Simulation summary

We ran HSE06//r2SCAN+rVV10 on the reaction O(surface) + 2 HCl(g) → 2 Cl(surface) + H2O(g) on initially bare α-Al2O3(1-102), after replacing 6.6 O per nm² by 2 Cl each (1.22 nm² cell) (remark: not checked against measurements; a rebuilt layer, which a real surface needn't reach) and found that its ΔEr averaged over coverage from 0 to this value is -0.44 eV and its coverage-averaged reaction energy, 4.1 nm⁻² → this coverage is 0.44 eV.
When the reaction H(surface) + 1/2 Br2(g) → Br(surface) + 1/2 H2(g) on Ge(100)-(2×1), with one H on each dimer atom, after replacing 3.1 H per nm² by Br (1.28 nm² cell) is calculated with r2SCAN+rVV10 (remark: this method missed its lab check on metals), the ΔEr averaged over coverage from 0 to this value is -1.39 eV.
When the reaction H(g) → H(surface) on initially unpassivated cobalt (0001) surface with hydrogen adsorbed to an areal density of 4.8 atoms/nm² (0.63 nm² slab cell) is calculated with rev-vdW-DF2//r2SCAN+rVV10 (remark: r2SCAN+rVV10 missed its lab check), the ΔEr averaged over coverage from 0 to this value is -2.95 eV.
When the reaction 1/2 O2(g) → O(surface) on GaAs(110) surface carrying 0.7 adsorbed oxygen atoms per nm², with no adsorbates beforehand (1.35 nm² slab cell) is calculated with r2SCAN+rVV10 (remark: this method missed its lab check on metals; a rebuilt layer, which a real surface needn't reach), the ΔEr averaged over coverage from 0 to this value is -1.73 eV.
We ran RPBE//r2SCAN+rVV10 on the reaction 1/2 Br2(g) → Br(surface) on initially unpassivated rhodium (100) surface with bromine adsorbed to an areal density of 7.0 atoms/nm² (1.15 nm² slab cell) (remark: r2SCAN+rVV10 missed its lab check; its electronic state is in doubt; r2SCAN+rVV10's magnetism here may be an artefact) and found that its ΔEr averaged over coverage from 0 to this value is -1.45 eV and its coverage-averaged reaction energy, 3.5 nm⁻² → this coverage is -1.08 eV.
When the reaction 1/2 Cl2(g) → Cl(surface) on InP(110) surface carrying 2.7 adsorbed chlorine atoms per nm², with no adsorbates beforehand (1.47 nm² slab cell) is calculated with RPBE//r2SCAN+rVV10 (remark: r2SCAN+rVV10 missed its lab check on metals; a rebuilt layer, which a real surface needn't reach), the ΔEr averaged over coverage from 0 to this value is -1.61 eV and the coverage-averaged reaction energy, 1.4 nm⁻² → this coverage is -1.77 eV.
We ran RPBE//r2SCAN+rVV10 on the reaction H(surface) + HF(g) → F(surface) + H2(g) on diamond(100)-(2×1), with one H on each dimer atom, after replacing 4.0 H per nm² by F (1.01 nm² slab cell) (remark: r2SCAN+rVV10 missed its lab check on metals) and found that its ΔEr averaged over coverage from 0 to this value is 0.85 eV and its coverage-averaged reaction energy, 1.0 nm⁻² → this coverage is 0.85 eV.
We ran r2SCAN+rVV10 on the reaction O(surface) + F2(g) → 2 F(surface) + 1/2 O2(g) on bare ZrO2(001) (monoclinic, rearranged, 11.2 O replaced per nm², 2 F added per O removed) (1.07 nm² slab cell) (remark: not checked against measurements; a rebuilt layer, which a real surface needn't reach) and found that its ΔEr averaged over coverage from 0 to this value is -5.16 eV.
When the reaction O(surface) + 2 HF(g) → 2 F(surface) + H2O(g) on initially clean TiO2-ended tetragonal SrTiO3(001) slab in which 9.9 O nm⁻² have each been replaced by 2 F (1.21 nm² slab cell) is calculated with r2SCAN+rVV10 (remark: not checked against measurements; a rebuilt layer, which a real surface needn't reach; the slab may be too thin), the ΔEr averaged over coverage from 0 to this value is -2.13 eV and the coverage-averaged reaction energy, 7.4 nm⁻² → this coverage is -1.89 eV.
We ran r2SCAN+rVV10 on the reaction Br(g) → Br(surface) on initially unpassivated ruthenium (10-10) surface with bromine adsorbed to an areal density of 2.2 atoms/nm² (0.92 nm² slab cell) (remark: this method missed its lab check; its electronic state is in doubt; r2SCAN+rVV10's magnetism here may be an artefact) and found that its ΔEr averaged over coverage from 0 to this value is -3.89 eV.
When the reaction 2 N(surface) + 3 H2O(g) → 3 O(surface) + 2 NH3(g) on reconstructed clean β-Si3N4(0001) with 2 N replaced by 3 O at 2.7 sites per nm² (1.50 nm² slab cell) is calculated with RPBE//r2SCAN+rVV10 (remark: not checked against measurements; a rebuilt layer, which a real surface needn't reach; its edge-sharing tetrahedra may be unusually reactive), the coverage-averaged reaction energy, 2.0 nm⁻² → this coverage is -5.14 eV.
When the reaction HBr(g) → Br(surface) + 1/2 H2(g) on initially unpassivated niobium (110) surface with bromine adsorbed to an areal density of 13.0 atoms/nm² (0.92 nm² slab cell) is calculated with r2SCAN+rVV10 (remark: this method missed its lab check; a rebuilt layer, which a real surface needn't reach), the ΔEr averaged over coverage from 0 to this value is -1.93 eV.